Calculated properties

Crystal, Symmetry, System, Method, Remark, Result
gaseous Mo(NH2)3, -, name: triamidomolybdenum, ωB97M-V without VV10//ωB97X-D3(BJ), -, permanent dipole moment (PDM) 0.00 D
beta-SiC, -, "point defect Fe_Si, charge +1, 1 unpaired electron", r²SCAN, -, d(Fe–C) for the 4 closest C atoms 1.89 Å; spring constant along the Fe–C axis for each of the 4 nearest C atoms 9.2 eV/Å²
Mg, I4/mmm, -, r²SCAN + SOC, not checked against measurements; the lattice has imaginary phonons at 295 K in one or more functionals, ballistic conductance per unit area across the (001) plane 0.921 ×10¹⁵ S/m²; ballistic conductance per unit area across the (100) plane 0.917 ×10¹⁵ S/m²; ballistic conductance per unit area across the (110) plane 0.919 ×10¹⁵ S/m²; ballistic conductance per unit area across the (101) plane 0.918 ×10¹⁵ S/m²; ballistic conductance per unit area across the (111) plane 0.919 ×10¹⁵ S/m²; average Sharvin conductance per unit area over all plane orientations 0.916 ×10¹⁵ S/m²
gas-phase dissociative ionization e⁻ + Ru(iPrCp)2 → Ru(iPrCp) + iPrCp⁺ (rearranged) + 2 e⁻, -, -, r²SCAN-D4//ωB97X-D3(BJ), not checked against measurements, 0 K thermochemical threshold energy 12.91 eV
the reaction N(CH3)2* → CH3NCH2* + H* on Si-terminated C54-TiSi2(111) precovered with 8.8 Si per nm², -, 1.36 nm² cell, rev-vdW-DF2, not checked against measurements, Δ_rE for separately adsorbed species 0.35 eV
PH2* → PH* + H* on Al/Co-terminated CoAl(110), -, -, optB88-vdW//rev-vdW-DF2, not checked against measurements, Δ_rE for separately adsorbed species -0.25 eV
"freestanding (100)-oriented ZrO2 thin film 6 cation layers thick, cut from the ferroelectric orthorhombic Pca2_1 phase", -, "polar axis c, 1×2 cell, bare", r²SCAN+rVV10, not checked against measurements, "mean cation–anion bond length in cation layer 1 (numbered from the surface, average of the two faces) 2.056 Å; mean cation–anion bond length in cation layer 2 (numbered from the surface, average of the two faces) 2.119 Å; mean cation–anion bond length in cation layer 3 (numbered from the surface, average of the two faces) 2.133 Å"
rutile-phase TiO2 containing 4 Ga and 4 Ta in place of Ti atoms per 8 formula units, -, "lowest arrangement found, stress-free, space group P-421m, the ideal rutile cell's axes a ≤ b", LDA, the same calculation in PBEsol on the r2SCAN+rVV10 structure missed its lab check, ε_∞ along a 5.10; clamped-ion permittivity along the b axis 5.10; ε_∞ along c 5.44
aqueous equilibrium [WO3(OH)]⁻ + H3PO4 + H2O ⇌ [WO2(HPO4)(OH)(H2O)2]⁻, -, "ligand, in any protonation state: phosphate", ωB97M-V/SMD//B3LYP-D4 with 12 explicit outer waters, "not checked against measurements, and ωB97M-V/SMD's mean absolute error on binding constants is 1.8 log units", log K at 25 °C 6.6; standard molar Gibbs energy of reaction at 25 °C -37.9 kJ/mol
amorphous In-Ga-Zn oxide (In:Ga:Zn = 1:3:6), -, "Zn atom (bonded to 4 O; 3.68 Å from the defect) at interstitial H (charge +1; as a hydroxyl; nearest metals Zn at 2.4 Å, Ga at 2.5 Å, Zn at 2.6 Å, Zn at 2.8 Å and Zn at 2.9 Å)", r²SCAN, "such values missed their lab check; a learned potential made the glass; the sign means little, as η is near 1", ⁶⁷Zn NMR quadrupolar coupling parameter C_Q 24.1 MHz; EFG tensor asymmetry 0.93
gaseous Sc(OH), -, name: hydroxoscandium, binary-encounter-Bethe (BEB) theory on Hartree-Fock orbitals with an ωB97M-V threshold, not checked against measurements; its ionization threshold is unsure; Hartree-Fock's electronic state may differ from DFT's; spin-contaminated, total electron-impact ionization cross section at 50 eV 7.21 Å²; total electron-impact ionization cross section at 70 eV 7.05 Å²; total electron-impact ionization cross section at 100 eV 6.55 Å²; total electron-impact ionization cross section at 200 eV 5.01 Å²; total electron-impact ionization cross section at 500 eV 2.91 Å²; total electron-impact ionization cross section at 1000 eV 1.77 Å²
"missing O atom with N added, near the boundary of amorphous SiO2 on amorphous InGaZnO4 (model 2)", -, 0.5 Å into the amorphous InGaZnO4 from interface 2, HSE, one site in one model; the defect moves or rebonds away from this site; a lower structure may be missing; includes a wider rearrangement of the stack; not checked against measurements, "E_reaction (passivation, N2 reservoir) at E_F = E_midgap of amorphous InGaZnO4, negative for exothermic 3.23 eV; E_reaction (passivation by NH3, −3/2 H2) at E_F = E_midgap of a-InGaZnO4, negative for exothermic 4.34 eV"